Task: estimate the r2SCAN meta-GGA result for the strontium gallium titanium oxide Sr3GaTi2O9 [#164].
Answer: Sr 4d projected DOS at the Fermi level (states/eV per Sr atom) 0.026, Ga 4s projected DOS at the Fermi level (states/eV per Ga atom) 0.00, Ga 4p projected DOS at the Fermi level (states/eV per Ga atom) 0.005, Ti 3d projected DOS at the Fermi level (states/eV per Ti atom) 0.005 and O 2p projected DOS at the Fermi level (states/eV per O atom) 0.47

Task: estimate the r²SCAN+rVV10 result for the Y-Ag-Bi compound Y2AgBi4 [#115].
Answer: Y 4d projected DOS at the Fermi level (states/eV per Y atom) 0.39, Ag 4d projected DOS at the Fermi level (states/eV per Ag atom) 0.076, Bi 6s projected DOS at the Fermi level (states/eV per Bi atom) 0.028 and Bi 6p projected DOS at the Fermi level (states/eV per Bi atom) 0.50

Q: What does r2SCAN meta-GGA give for the Sc-Mg-Zr compound Sc6MgZr3 [#11]?
A: The Sc 3d projected DOS at the Fermi level (states/eV per Sc atom) is 0.92 and the Zr 4d projected DOS at the Fermi level (states/eV per Zr atom) is 0.93.

Q: What does r2SCAN meta-GGA give for LaSc2Cu2Ga2 [R-3m]?
A: The La 5d projected DOS at the Fermi level (states/eV per La atom) is 0.51, the La 4f projected DOS at the Fermi level (states/eV per La atom) is 0.057, the Sc 3d projected DOS at the Fermi level (states/eV per Sc atom) is 0.49, the Cu 3d projected DOS at the Fermi level (states/eV per Cu atom) is 0.075, the Ga 4s projected DOS at the Fermi level (states/eV per Ga atom) is 0.012 and the Ga 4p projected DOS at the Fermi level (states/eV per Ga atom) is 0.21.

Q: What does r2SCAN meta-GGA give for Y2RhGa3 [Cm]?
A: The Y 4d projected DOS at the Fermi level (states/eV per Y atom) is 0.79, the Rh 4d projected DOS at the Fermi level (states/eV per Rh atom) is 0.48, the Ga 4s projected DOS at the Fermi level (states/eV per Ga atom) is 0.039 and the Ga 4p projected DOS at the Fermi level (states/eV per Ga atom) is 0.37.

Q: What does r²SCAN+rVV10 give for Ba5Ga2Bi5 [C2/m]?
A: The Ba 5d projected DOS at the Fermi level (states/eV per Ba atom) is 0.33, the Ga 4s projected DOS at the Fermi level (states/eV per Ga atom) is 0.14, the Ga 4p projected DOS at the Fermi level (states/eV per Ga atom) is 0.27, the Bi 6s projected DOS at the Fermi level (states/eV per Bi atom) is 0.014 and the Bi 6p projected DOS at the Fermi level (states/eV per Bi atom) is 0.47.

Q: What does r²SCAN+rVV10 give for the Sr-Pd-Bi compound Sr5Pd2Bi5 [#12]?
A: The Sr 4d projected DOS at the Fermi level (states/eV per Sr atom) is 0.14, the Pd 4d projected DOS at the Fermi level (states/eV per Pd atom) is 0.31, the Bi 6s projected DOS at the Fermi level (states/eV per Bi atom) is 0.010 and the Bi 6p projected DOS at the Fermi level (states/eV per Bi atom) is 0.30.

Q: What does r2SCAN meta-GGA give for Sc2PtGa8 [P4/mmm]?
A: The Sc 3d projected DOS at the Fermi level (states/eV per Sc atom) is 0.46, the Pt 5d projected DOS at the Fermi level (states/eV per Pt atom) is 0.16, the Ga 4s projected DOS at the Fermi level (states/eV per Ga atom) is 0.088 and the Ga 4p projected DOS at the Fermi level (states/eV per Ga atom) is 0.20.

Q: What does r2SCAN meta-GGA give for the Sc-Mg-Al compound Sc2MgAl [#123]?
A: The Sc 3d projected DOS at the Fermi level (states/eV per Sc atom) is 0.86 and the Al 3p projected DOS at the Fermi level (states/eV per Al atom) is 0.18.

Q: What does r2SCAN meta-GGA give for the V-Mo-Al compound V5Mo2Al [#139]?
A: The V 3d projected DOS at the Fermi level (states/eV per V atom) is 0.76, the Mo 4d projected DOS at the Fermi level (states/eV per Mo atom) is 0.41 and the Al 3p projected DOS at the Fermi level (states/eV per Al atom) is 0.047.

Q: What does r2SCAN meta-GGA give for Mg3TiPt2 [Fd-3m]?
A: The Ti 3d projected DOS at the Fermi level (states/eV per Ti atom) is 1.20 and the Pt 5d projected DOS at the Fermi level (states/eV per Pt atom) is 0.20.

Q: What does r2SCAN meta-GGA give for Pt6CuZn10 [P-31m]?
A: The Pt 5d projected DOS at the Fermi level (states/eV per Pt atom) is 0.21, the Cu 3d projected DOS at the Fermi level (states/eV per Cu atom) is 0.12 and the Zn 3d projected DOS at the Fermi level (states/eV per Zn atom) is 0.009.

Task: estimate the r2SCAN meta-GGA result for the zirconium tin germanide ZrSnGe [#63].
Answer: Zr 4d projected DOS at the Fermi level (states/eV per Zr atom) 0.42, Sn 5s projected DOS at the Fermi level (states/eV per Sn atom) 0.046, Sn 5p projected DOS at the Fermi level (states/eV per Sn atom) 0.079, Ge 4s projected DOS at the Fermi level (states/eV per Ge atom) 0.037 and Ge 4p projected DOS at the Fermi level (states/eV per Ge atom) 0.14

Task: estimate the r2SCAN meta-GGA result for the zirconium zinc sulfide Zr6ZnS2 [#58].
Answer: Zr 4d projected DOS at the Fermi level (states/eV per Zr atom) 0.92, Zn 3d projected DOS at the Fermi level (states/eV per Zn atom) 0.029 and S 3p projected DOS at the Fermi level (states/eV per S atom) 0.050

Q: What does r2SCAN meta-GGA give for La2RhPdAs2O2 [P-4m2]?
A: The La 5d projected DOS at the Fermi level (states/eV per La atom) is 0.17, the La 4f projected DOS at the Fermi level (states/eV per La atom) is 0.050, the Rh 4d projected DOS at the Fermi level (states/eV per Rh atom) is 0.95, the Pd 4d projected DOS at the Fermi level (states/eV per Pd atom) is 0.45, the As 4s projected DOS at the Fermi level (states/eV per As atom) is 0.013 and the As 4p projected DOS at the Fermi level (states/eV per As atom) is 0.53.

Q: What does r2SCAN meta-GGA give for the Cu-Ga-Al compound Cu8GaAl2 [#12]?
A: The Cu 3d projected DOS at the Fermi level (states/eV per Cu atom) is 0.091, the Ga 4s projected DOS at the Fermi level (states/eV per Ga atom) is 0.067, the Ga 4p projected DOS at the Fermi level (states/eV per Ga atom) is 0.50 and the Al 3p projected DOS at the Fermi level (states/eV per Al atom) is 0.36.